Computed values

B2 IrAl in Pm-3m, Ir-site Rh, 1 in 16 / PET-OMat-S (machine-learned potential) / energy of substitution: -0.27 eV